We ran DFT-PBEsol on Tl4MnSnF12 (space group R-3m) (at 2 GPa) and found that its volume strain εV is -7.145 %. We ran DFT-r2SCAN on trigonal ZrNbC (space group P-3m1) (at 10 GPa) and found that its volume strain εV is -5.234 %.